NbW2Mo9 [Immm], +1.5% biaxial strain in the (010) plane, other dimensions held
functional: PET-OMat-S (machine-learned potential)
strain energy: 12.27 meV atom⁻¹
average in-plane stress (tensile positive): 7.874 GPa

magnesium aluminum oxide spinel [#227], +1.6% uniaxial strain along [110], other dimensions held
functional: PET-MAD-S 1.6 (machine-learned potential)
strain energy: 2.610 meV atom⁻¹
stress along the uniaxial loading direction (positive for tension): 5.543 GPa

diamond (carbon), +2.4% uniaxial strain along [111]
functional: GFN1-xTB (tight binding)
strain energy: 12.44 meV atom⁻¹
stress along the uniaxial loading direction (positive for tension): 29.35 GPa

CsAcTeSe [R3m], +1% uniaxial strain along [11-20]
functional: MACE-MPA-0 (machine-learned potential)
strain energy: 0.552 meV atom⁻¹
stress along the uniaxial loading direction (positive for tension): 0.404 GPa

ordered Mg0.75Cd0.25O [#47], +1.5% uniaxial strain along [100], other dimensions held
functional: r2SCAN
strain energy: 2.134 meV atom⁻¹
stress along the uniaxial loading direction (positive for tension): 4.312 GPa

ordered InAs0.25Sb0.75 [#25], -1% biaxial strain in the (001) plane
functional: PBEsol
strain energy: 1.292 meV atom⁻¹
average in-plane stress (tensile positive): -0.634 GPa

In2GaAlSb3As [#1], +2% biaxial strain in the (001) plane
functional: LDA
strain energy: 5.413 meV atom⁻¹
average in-plane stress (tensile positive): 1.422 GPa

ordered Mg0.5Zn0.5O [#166], +1.8% shear strain between [0001] and [11-20]
functional: PBEsol
strain energy: 0.666 meV atom⁻¹
shear stress component: 1.247 GPa

AlPS4 (aluminum thiophosphate) [#82], -1% biaxial strain in the (001) plane
functional: PBEsol
strain energy: 0.287 meV atom⁻¹
average in-plane stress (tensile positive): -0.205 GPa

Ga5AlN2P4 [P3m1], +0.8% biaxial strain in the (11-20) plane
functional: PBEsol
strain energy: 1.263 meV atom⁻¹
average in-plane stress (tensile positive): 1.540 GPa

3R-molybdenum diselenide, -3% uniaxial strain along [11-20], other dimensions held
functional: r2SCAN+D3(BJ)
strain energy: 11.71 meV atom⁻¹
stress along the uniaxial loading direction (positive for tension): -6.341 GPa

KTe (dipotassium ditelluride) [#55], -1.6% biaxial strain in the (001) plane
functional: r2SCAN+D3(BJ)
strain energy: 2.107 meV atom⁻¹
average in-plane stress (tensile positive): -0.625 GPa

Rb2KTlI4 [#10], +2.4% uniaxial strain along [100]
functional: r2SCAN
strain energy: 0.904 meV atom⁻¹
stress along the uniaxial loading direction (positive for tension): 0.261 GPa

InGaAl3P5 [#44], +1% biaxial strain in the (001) plane, other dimensions held
functional: PBEsol
strain energy: 2.404 meV atom⁻¹
average in-plane stress (tensile positive): 1.771 GPa

MgB2GeN4 [#121], +1.2% uniaxial strain along [100]
functional: r2SCAN
strain energy: 1.003 meV atom⁻¹
stress along the uniaxial loading direction (positive for tension): 3.200 GPa

cubic potassium tantalum oxide, +2.4% uniaxial strain along [001], other dimensions held
functional: LAK
strain energy: 8.833 meV atom⁻¹
stress along the uniaxial loading direction (positive for tension): 9.441 GPa

TiSe2 [Pbcn], -2.4% biaxial strain in the (001) plane, other dimensions held
functional: PET-OMAD-S (machine-learned potential)
strain energy: 11.76 meV atom⁻¹
average in-plane stress (tensile positive): -3.983 GPa

ordered Rb0.5Li0.5Cl [#129], +0.8% uniaxial strain along [001]
functional: PET-OMat-S (machine-learned potential)
strain energy: 0.187 meV atom⁻¹
stress along the uniaxial loading direction (positive for tension): 0.261 GPa

Ag2CdSnSe4 [I-42m], +4.5% biaxial strain in the (110) plane, other dimensions held
functional: r2SCAN
strain energy: 35.57 meV atom⁻¹
average in-plane stress (tensile positive): 4.069 GPa

ZnRhF6 [#148], +0.8% biaxial strain in the (0001) plane
functional: SevenNet-0 (machine-learned potential)
strain energy: 0.145 meV atom⁻¹
average in-plane stress (tensile positive): 0.202 GPa

tetragonal yttrium oxyfluoride, +3% shear strain between [110] and [001]
functional: PET-OMat-S (machine-learned potential)
strain energy: 1.080 meV atom⁻¹
shear stress component: 0.834 GPa

Ca4PCl5 [#12], +2% uniaxial strain along [100], other dimensions held
functional: PBEsol
strain energy: 2.114 meV atom⁻¹
stress along the uniaxial loading direction (positive for tension): 1.216 GPa

Sr2H4SeS3 [#8], -3% uniaxial strain along [001]
functional: r2SCAN+D3(BJ)
strain energy: 1.184 meV atom⁻¹
stress along the uniaxial loading direction (positive for tension): -0.521 GPa

SrAuIn2Ge [#107], +1% uniaxial strain along [110], other dimensions held
functional: PET-OMat-S (machine-learned potential)
strain energy: 0.668 meV atom⁻¹
stress along the uniaxial loading direction (positive for tension): 0.805 GPa